{"formula": "cubic STO", "sg": "Pm-3m", "case": "20 GPa", "xc": "rSCAN", "remark": "doubtful", "hole effective mass mh* harmonically averaged over directions [m0]": 1.077}
{"formula": "westerveldite (iron arsenide)", "xc": "LAK", "net magnetization [μB per atom]": 0.00}
{"formula": "manganese telluride", "sg": "Fm-3m", "measured": "MnTe (hexagonal, P63/mmc): density 6.2 g/cm³", "xc": "GGA-PBEsol", "remark": "not the ground state", "theoretical density [g/cm^3]": 6.961, "⟨dNN⟩ [angstrom]": 2.792, "cell parameter a [angstrom]": 5.585, "mean bond length between the Mn site and its 6 nearest neighbours [angstrom]": 2.792}
{"formula": "ReTiS2Se2", "sg": "P-6m2", "xc": "rev-vdW-DF2", "enthalpy of formation [eV/atom]": -0.70}
{"formula": "Si4C3Ge", "sg": "P-4m2", "xc": "PET-OMat-S (machine-learned potential)", "Voigt–Reuss–Hill shear modulus [GPa]": 80.88, "modulus of elasticity (Hill average) [GPa]": 206.1, "elastic stiffness c11 [GPa]": 257.7, "elastic stiffness c12 [GPa]": 61.14, "elastic stiffness c13 [GPa]": 121.1, "elastic stiffness c33 [GPa]": 258.4}
{"formula": "AgLaOSe", "sg": "P3m1", "xc": "GGA-PBE", "remark": "doubtful: the gap is so narrow that the bands may be crossed or inverted", "calculated Eg (direct) [eV]": 0.108}
{"formula": "Ti3Mo3Al4 intermetallic", "sg": "Amm2", "xc": "DFT-LDA", "volume [A^3/atom]": 15.0}
{"formula": "CaPbSb4O12", "sg": "P-31m", "case": "ε_[1-100] = +2%, uniaxial", "xc": "GGA-PBEsol", "cell parameter a [angstrom]": 5.353, "lattice parameter c [angstrom]": 10.32, "theoretical density [g/cm^3]": 6.092, "⟨dNN⟩ [angstrom]": 2.049, "minimum first-shell distance around Ca [angstrom]": 2.390, "maximum distance from Ca to its first-shell neighbors [angstrom]": 2.410}
{"formula": "chromium(III) chloride", "case": "2D slab", "xc": "GGA-PBE", "electron affinity (EA) [eV]": 4.81}
{"formula": "GaInPSb", "sg": "Pmm2", "case": "+1.6% biaxial (010) strain at constant perpendicular cell length", "xc": "GGA-PBEsol", "remark": "without LO-TO splitting", "highest optical phonon frequency at Γ [cm-1]": 290}
{"formula": "cadmium vanadium oxide Cd4V2O7", "sg": "Cmce", "xc": "PBE+U", "cell parameter a [angstrom]": 13.05, "b [angstrom]": 5.550, "lattice parameter c [angstrom]": 9.390}
{"formula": "tungsten", "sg": "Im-3m", "xc": "PBE+SOC", "electronic DOS in a window of about ±0.2 eV centered on the Fermi energy [states/eV per atom]": 0.434, "mean carrier speed at the Fermi energy [10⁵ m/s]": 7.667}